Calculated properties

GeSi5N8 in Pm, -1.6% biaxial strain in the (001) plane
functional: PBEsol
average of the two in-plane principal stresses (tension taken as positive): -7.254 GPa